Simulation summary

compound; space group; case; functional; electron work function [eV]; experimental value
TiNbGaC; P-6m2; (10-11) surface, ending in half a plane of C over Ga and Nb; r²SCAN; 4.34; -
tetragonal Sc₂RuZn₂ intermetallic; I4/mmm; (101) surface plane, Sc-terminated, with Zn beneath; r²SCAN; 3.15; -
triclinic ScTi₉N₉ (scandium titanium nitride); P1̄; (010) surface plane, terminated by a half layer of Ti, with TiN beneath; r²SCAN; 3.69; -
hexagonal diamond Si(101̄0) surface; P6₃/mmc; Si-terminated, with Si beneath; r²SCAN; 4.91; Si (Fd-3m): work function 4.8 eV
monoclinic Ba₁₄Cu₂In₄N₇ (barium copper indium nitride); P2/m; (001) surface plane, terminated by 2 Ba, with N beneath; r2SCAN+rVV10; 2.62; -
tetragonal NdFe₄Al₈ intermetallic; I4/mmm; (110) surface plane, NdFe₂-terminated, with 2 Al beneath; r²SCAN; 3.25; -
orthorhombic La₂PtCuSn₄ intermetallic; Amm2; (113) surface plane, terminated by a half layer of Cu, with Sn beneath; r²SCAN; 3.79; -
Bi3In3S8; R-3m; (0001) surface, ending in half a plane of In over In and 4 S; r2SCAN+rVV10; 4.85; -
rhombohedral Y₈SiAs₄S₃(0001) surface; R3̄m; SiS₃-terminated, with 4 Y beneath; r²SCAN; 5.90; -
cubic ZrFe₂Zn₂₀ intermetallic; Fd3̄m; (100) surface plane, terminated by Zn (out of Fe₂Zn₂), with 4 Zn beneath; r²SCAN; 4.35; -
tetragonal BaNbRhAs₂ (barium niobium rhodium arsenide); I4̄m2; (103) surface plane, terminated by a half layer of Rh, with Nb beneath; r²SCAN; 3.50; -
rhombohedral Y₈Ge₃AsTe₄(0001) surface; R3̄m; terminated by a half layer of Te, with 4 Y beneath; r2SCAN+rVV10; 4.67; -